Computed values

| Compound | Space group | Case | Method | Formation energy [eV] |
|---|---|---|---|---|
| Zr4CuHg | P4/mmm | neutral Cu-on-Hg antisite, 24-atom cell, from the pure elements | PET-OMat-S (machine-learned potential) | 0.4 |
| ordered Mg0.25Zn0.75O | Amm2, No. 38 | neutral Mg vacancy, 32-atom simulation cell, with respect to the elemental phases | SevenNet-l3i5 (machine-learned potential) | 7.7 |